Calculated properties

compound	system	method	product-state bond length of the newly formed P–Si bond [Å]
H-terminated Si(001)-(2×1) under +3.0% in-plane strain	reaction PH3(g) + H* → PH2* + H2(g) (exchange with a surface group; the two bonds swap partners) at a surface Si atom, 2.51 nm² slab cell	r²SCAN+rVV10	2.27